DFT results

1. ReFeB8 in C2/m: DFT-PBE mean distance between the rhenium site and the 12 closest atoms 2.249 Å